First-principles data

| compound | symmetry | system | theory | remark | result |
|---|---|---|---|---|---|
| trinickel silicide | Pm-3m, no. 221 | slip by 1/2[1-10] on (111), slip between atomic layers separated by 2.00 Å | LDA on r²SCAN geometries | not checked against measurements | unstable stacking fault energy (relaxed only along the normal) 1111 mJ/m²; fault energy after the whole slip (relaxed only along the normal) 739 mJ/m² |
| gas-phase dissociative electron attachment e⁻ + Nb(O)Me3 → Nb(O)Me2⁻ + CH3 | - | - | CCSD(T)//ωB97X-D3(BJ) | not checked against measurements; some of this molecule's thresholds have a large triples correction; a ground state's spin is unsure | thermochemical threshold energy at 0 K 2.09 eV |
| isolated neutral Sr–Ba atom pair | - | lowest-energy state found, zero impact parameter, as a function of c.m. collision energy | scalar-relativistic PBE0 | not checked against measurements | distance of closest approach (at 1000 eV) 0.704 Å; distance of closest approach (at 3000 eV) 0.499 Å |
| amorphous In-Ga-Zn oxide (In:Ga:Zn = 1:3:6) | - | O atom (neighbours Zn at 1.90 Å (which has 4 O), Zn at 2.00 Å (3 O), Zn at 2.02 Å (5 O), In at 2.09 Å (6 O); 3.14 Å from the defect) at an O vacancy (charge +1; the missing O was bonded to 4 Zn; nearest metals Zn at 1.8 Å, Zn at 2.1 Å, Zn at 2.7 Å, Zn at 2.8 Å and Ga at 3.5 Å) | r²SCAN | a learned potential made the glass; this form is never the stable one in HSE06 | net s spin on the atom (in its PAW sphere) 0.005 electrons; net p spin on the atom (in its PAW sphere) 0.042 electrons |
| one Cu atom on free-standing monolayer InSe with one Se vacancy in the upper face | - | at the transition state for passing through | r²SCAN+rVV10 | - | deformation energy of the sheet 1.00 eV |
| NbSi2 | P6222 | interstitial Si | RPBE | the same calculation in r2SCAN missed its lab check on diffusion in compounds | migration barrier (in the basal plane) 0.48 eV; activation energy of diffusion, formation plus migration (in the basal plane, stoichiometric crystal at 300 °C) 3.69 eV; migration barrier (along c) 0.48 eV; activation energy of diffusion, formation plus migration (along c, stoichiometric crystal at 300 °C) 3.69 eV |
| charge-compensated Mg-doped tetragonal Hf0.5Zr0.5O2 (P42/nmc) with Mg on 9.38% of cation sites and vacancies on 4.69% of O sites | - | stress-free, Zr15Hf14Mg3O61 SQS supercell, one configuration | HSE | not checked against measurements | mean optical permittivity 4.41 |
| amorphous SiO2 with 4.1 OH/nm² | - | inhibitor layer of benzotriazole (bound by benzotriazole + OH* → C6H4N3* + H2O), slab cell with a surface area of 1.45 nm² | optB88-vdW//r²SCAN+rVV10 | r2SCAN+rVV10 missed its lab check on layers' densities and losses; one patch of a glass that a learned potential made; the slab has a lower form | reaction energy per added molecule (from 0 to 0.7 per nm²) -0.05 eV; reaction energy per added molecule (from 0.7 to 1.4 per nm²) 0.00 eV |
| C substituting for Si at the coincidence interface of tetragonal WSi2(110) with Si-terminated 3C-SiC(111) | - | 0.71 nm² of interface per solute atom, surface cell ratio 4:9, relative rotation 0.2°, residual SiC strain -1.7% / -2.5% | r²SCAN | this method missed its lab check; an idealized interface, with no sites tried inside the SiC; a lower, rearranged form isn't counted; may not be fully relaxed | Rice-Wang change in the work of separation per solute atom (negative if embrittling) (solute on the WSi2 fracture surface) -0.14 eV; change in the work of separation per area (solute on the WSi2 fracture surface) -0.03 J/m² |
| the gas-phase dissociative ionization e⁻ + ZnMe2(PMe3) → ZnMe(PMe3) + CH3⁺ + 2 e⁻ | - | - | B2GP-PLYP-D3(BJ)//ωB97X-D3(BJ) | not checked against measurements | thermochemical threshold energy at 0 K 12.85 eV |
| gas-phase dissociative electron attachment e⁻ + Hf(OEt)3 → Hf(OEt)2 + OEt⁻ | - | - | PBE0-D3(BJ)//ωB97X-D3(BJ) | not checked against measurements | thermochemical threshold energy at 0 K 3.36 eV |
| O at the coincidence interface of W(001) with TiN(001) | - | substituting for W 1.2 Å from the interface plane, one solute atom per 0.80 nm², matched at 8:9 surface cells, rotated by 45°, TiN strained by -0.2% and -0.2% | r²SCAN | not checked against measurements; an idealized interface, with no sites tried inside the TiN; the solute relaxes over 1 Å off that site | segregation energy from an interstitial site in bulk W (negative if bound) -3.53 eV |
| reaction Ti(N(CH3)2)(Cp)* → Ti(Cp)* + N(CH3)2* on Si-terminated C49-TiSi2(021) (axes a < c < b) | - | - | harmonic transition-state theory on rev-vdW-DF2 | this method missed its lab check on barriers; no saddle was found on the path | log10 of the forward rate constant in s⁻¹ (200 °C) 11.8; log10 of the forward rate constant in s⁻¹ (300 °C) 12.2; log10 of the forward rate constant in s⁻¹ (400 °C) 12.6; log10 of the backward rate constant in s⁻¹ (300 °C, per site at unit coverages) 4.4 |
| isolated Sn atom on a suspended pristine 1H-WS2 monolayer | - | - | r²SCAN+rVV10 | not checked against measurements; assumes that the spin changes freely | barrier to pass through the sheet from where it lands 7.28 eV |
| reaction Mo((CH3)3CN)2Cl2* + H* → Mo((CH3)3CN)2Cl* + HCl* on Mo(110) | - | - | RPBE//rev-vdW-DF2 | this method puts whole depositions too far uphill | reaction energy (each species adsorbed separately) 2.15 eV |
| amorphous In-Zn-O with In:Zn = 1:5 | - | Zn atom (bonded to 5 O; 2.77 Å from the defect) at interstitial H (charge -1; as H on metal; nearest metals Zn at 1.7 Å, Zn at 1.9 Å, In at 2.5 Å, Zn at 2.6 Å and Zn at 2.7 Å) | HSE06 on r²SCAN geometries | such values missed their lab check; a learned potential made the glass; usually not the lowest form at this charge | quadrupole coupling C_Q of ⁶⁷Zn 10.0 MHz |